## Mo2W3Nb3 (Immm, No. 71)
DFT-PBEsol results
density of states within about 0.4 eV of the Fermi level: 0.508 states/eV per atom

## In2NiTe4 (I-4, No. 82), Cu dopant on a Ni site (Cu_Ni), substitution level 1/5
DFT-PBEsol results
density of states within about 0.4 eV of the Fermi level: 0.626 states/eV per atom

## Ti2MgO4 (R3m, No. 160), Se dopant on an O site (Se_O) (site 4 of 4), substitution level 1/16
HSEsol results
density of states within about 0.4 eV of the Fermi level: 0.236 states/eV per atom

## Cu3Nb4 (Cmmm, No. 65), Ta dopant on a Nb site (Ta_Nb) (15-fold site), substitution level 1/16
DFT-r2SCAN results
density of states within about 0.4 eV of the Fermi level: 0.841 states/eV per atom